Computed values

When the (11-20) surface of V2SiN2S2 (P-6m2) (4.5 Å film) is calculated with HSE06 hybrid DFT, the calculated band gap Eg is 0.00 eV. When Fe5Si (P2/m, No. 10) is calculated with DFT-LDA, the DOS within ~0.4 eV of EF is 0.971 states/eV per atom, the spin polarization near the Fermi level is 14.45 % and the largest single-site spin moment (m_max) is 2.124 Bohr magnetons. When a (010)-oriented YWN3 surface (Pmc2_1, No. 26) (film 17.7 angstroms in thickness) is calculated with DFT-LDA, the electron affinity χ is 3.89 eV. When PtPdAgGa (P4mm, No. 99) is calculated with r2SCAN+D3(BJ)+SOC, the formation energy from the elements is -0.44 eV atom⁻¹. When MnPtSe4 (C2/m, No. 12) is calculated with vdW-DF2 (remark: not the ground state; doubtful: the moment doesn't fit the electron count, so bands are partly filled on this k-mesh), the largest single-site spin moment (m_max) is 3.040 Bohr magnetons. We ran r2SCAN meta-GGA on a (001)-oriented RhPt8Al2 surface (C2/m, No. 12) (film 11.8 angstroms in thickness) and found that its average nearest-neighbour interatomic distance is 2.604 angstrom, its film thickness t from the outermost nuclear positions is 11.05 angstrom and its smallest interatomic separation is 2.502 angstrom. We ran r2SCAN meta-GGA on Ni-site Pd (PdNi) in Co2NiAg (P4/mmm, No. 123) (1-in-8 replacement) and found that its substitution energy is -0.20 eV. When a (100)-oriented Ti2VO6 surface (Pnnm, No. 58) (film 7.0 angstroms in thickness) is calculated with HSE06 hybrid DFT, the electron affinity χ is 4.75 eV. We ran HSE06 hybrid DFT on the (100) surface of Ba4LaO5 (I4) (17.1 Å film) and found that its workfunction is 2.40 eV. We ran HSE06 hybrid DFT on the (11-20) surface of TiIrGe (P-6m2) (10.6 Å film) and found that its workfunction is 4.64 eV. We ran HSE06 hybrid DFT on InAl2Sb3 (Cc) and found that its a is 7.697 angstrom, its unit-cell edge length b is 13.34 angstrom, its lattice constant c is 7.696 angstrom, its density ρ is 4.757 g/cc, its average nearest-neighbour interatomic distance is 2.692 angstrom and its β (conventional cell) is 109.4 deg. When In2Po5 (C2/m, No. 12) is calculated with TASK, the hole eff. mass (directional harmonic avg.) is 0.494 m_0.